DFT results

pristine tantalum (110) substrate, F atom (in C4F2; bonded to C; F-C 1.35 Å) of reacted hexafluorobutadiene (split into 4 × F (on Ta) and C4F2 (on Ta)), 0.81 nm⁻² coverage | PBEsol ΔSCF on r2SCAN+rVV10 geometries (remark: its lab check passed, but had no case like this; other products may be lower) | binding energy of the F 1s photoemission line (zero at the Fermi level, calibrated using one measured line): 685.95 eV
a-HfO<sub>2</sub>/a-InGaZnO<sub>4</sub> stack, added F atom (bonded to 1 In at 2.11 Å, 1 Zn at 2.13 Å and 1 Hf at 2.72 Å; 0.9 Å into the amorphous InGaZnO4 from the interface) at an O vacancy with added F (charge +1; 0.9 Å into the amorphous InGaZnO4 from the interface) in a stack | r2SCAN ΔSCF on HSE06 geometries (remark: atoms' shifts narrowly missed their lab check; one small model of the interface; includes a wider rearrangement of the stack) | F 1s core-level binding energy referenced to the a-InGaZnO<sub>4</sub> VBM (calibrated against one experimental line): 682.34 eV
bare, unpassivated (10-10) AlN, F atom (bonded to C, and to Al of the surface) of intact adsorbed octafluorocyclobutane, 1.08 nm⁻² coverage | PBEsol ΔSCF on r2SCAN+rVV10 geometries (remark: its lab check passed, but had no case like this; less sure, as electrons probably drifted into a level that the hole pulls down) | F 1s core-level binding energy (CLBE, from the surface's pre-adsorption vacuum level, aligned to one measured peak): 694.23 eV
amorphous HfO<sub>2</sub> with 6.7 F atoms/nm², F atom (bonded to B) of intact adsorbed BF3, 0.84 nm⁻² coverage | PBEsol ΔSCF on r2SCAN+rVV10 geometries (remark: its lab check passed, but had no case like this; one small patch, and a learned potential made the glass; the surface is metastable, as it has a lower form) | F 1s core-level binding energy (CLBE, from the surface's pre-adsorption vacuum level, aligned to one measured peak): 691.77 eV